DFT-PBEsol run on SnCSi in P3m1, No. 156 finished: calculated gap between filled and empty levels = 0.000 eV
DFT (LDA) run on nevskite (BiSe) in P-3m1, Sb substituting for Bi (site 1 of 3), 1 in 18 finished: calculated gap between filled and empty levels = 0.000 eV
DFT-PBEsol run on ordered Hf₀.₅Zr₀.₅S₁.₅Te₀.₅, 2D sheet finished: calculated gap between filled and empty levels = 0.000 eV
DFT-PBE run on beta-RuP4 in P-1, neutral P vacancy (site 4 of 6), 30-atom cell finished: calculated gap between filled and empty levels = 0.000 eV
PW91 run on α-GeTe, neutral tellurium-on-germanium antisite defect (Te_{Ge}), biaxial ε_∥ = -1.6% on (0001), 32 atoms/cell finished: calculated gap between filled and empty levels = 0.000 eV
DFT (LDA) run on Sb2Se2Te in R-3m finished: calculated gap between filled and empty levels = 0.000 eV
DFT-HSE06 run on ordered CaInSb₀.₂₅As₀.₇₅ in R3m, No. 160 finished: calculated gap between filled and empty levels = 0.131 eV
RPBE run on SnSi₃CGe₃ in Cm, No. 8, bismuth substituting for tin (Bi_{Sn}), on 1 of 4 sublattice sites finished: calculated gap between filled and empty levels = 0.000 eV